Computed values

Crystal & Symmetry & Case & Method & Result \\
\hline
Sn$_3$GeSi$_2$N$_8$ & Pm & - & PBE0@PBE & calculated band gap 3.13 eV \\
GdLaAg4Sn4 & P4mm & +2% biaxial strain in the (110) plane & DFT (PBEsol) & net magnetization 0.69 μB/atom \\